{"formula": "YbPb₃", "case": "slab model of the (111) surface, about 8 Å thick, with In for the outermost Pb", "xc": "HSE06", "remark": "doubtful", "WF [eV]": 3.60}
{"formula": "BaAgPdZn2", "sg": "F222", "xc": "HSE06", "near-Fermi-level density of states (DOS, window half-width ≈ 0.4 eV) [states/eV per atom]": 0.383}
{"formula": "In₃Cu₂Co₂Sb₃", "sg": "No. 156", "case": "Ru_Co (next to 1 Cu, 1 In and 6 Sb), 1 in 6", "xc": "r2SCAN", "near-Fermi-level density of states (DOS, window half-width ≈ 0.4 eV) [states/eV per atom]": 0.431}
{"formula": "Ca₂Pd₆Sb", "sg": "No. 12", "xc": "r2SCAN+rVV10", "E_form [eV/atom]": -0.62}
{"formula": "bixbyite In₂O₃", "experiment": "band gap 2.7 eV (300 K, indirect)", "xc": "rVV10", "computed largest E_g near the Fermi energy [eV]": 1.004, "computed highest occupied to lowest unoccupied eigenvalue gap [eV]": 1.004}
{"formula": "ordered Ba₀.₅Ca₀.₅ZnSn", "sg": "No. 12", "xc": "PBEsol", "near-Fermi-level density of states (DOS, window half-width ≈ 0.4 eV) [states/eV per atom]": 0.285}
{"formula": "Nb₈Pd", "case": "slab model of the (001) surface, about 14 Å thick ({110} on the underlying cubic axes)", "xc": "PBEsol", "lattice parameter a [Å]": 4.585, "lattice constant b [Å]": 9.811, "mean nearest-neighbor separation [Å]": 2.746, "thickness between the outermost atoms [Å]": 11.26}
{"formula": "Y₃AuZn₂", "sg": "No. 123", "xc": "r2SCAN", "optical reflectance for 589 nm light [%]": 53.28, "optical constant n at 589 nm": 2.829, "k at 589 nm": 3.092, "optical constant n at 193 nm": 1.617, "k at 193 nm": 1.804}
{"formula": "CuAu-type CuInS₂", "case": "Nb_In, 1 in 8", "experiment": "undoped CuInS2 (tetragonal, I-42d): band gap 1.5 eV (direct)", "xc": "MS-PBEl", "computed largest E_g near the Fermi energy [eV]": 0.498, "computed highest occupied to lowest unoccupied eigenvalue gap [eV]": 0.219}
{"formula": "YbMn₂Ge₂", "sg": "No. 139", "case": "neutral V_Ge, 25-atom cell, from the pure elements", "xc": "AM05", "remark": "doubtful: it includes the strain energy of another functional's geometry", "E_f [eV]": 3.02}
{"formula": "ScFe₄Ga", "sg": "No. 216", "case": "Hf_Sc, 1 in 4", "xc": "r2SCAN", "energy of substitution [eV]": -0.14}
{"formula": "RbCd₄P₂As", "sg": "No. 166", "case": "neutral V_P, 32-atom cell", "xc": "HSE06", "remark": "doubtful: the moment doesn't fit the electron count, so bands are partly filled on this k-mesh", "computed largest E_g near the Fermi energy [eV]": 0.488, "computed highest occupied to lowest unoccupied eigenvalue gap [eV]": 0.000, "cell spin magnetic moment [μ_B]": 0.750, "highest spin moment of any atom [μ_B]": 0.052}